SiO₂ (amorphous, low density), one triplet O2 molecule, at one cell's bottleneck, in a ring of 9 Si and 9 O atoms, centred 2.63 Å from the nearest atom of the undisturbed glass, closest contact O to O 2.74 Å; PBE0-D3(BJ) on r2SCAN+rVV10 geometries (remark: not checked against measurements; the glass is a bond-switching model; the search can miss sites where the gas takes an electron or reacts); Ea for permeation (highest transition state on the easiest route through the glass vs. the free gas) -0.05 eV; activation energy for diffusion, from the most stable site to the top of the easiest path through the glass 0.15 eV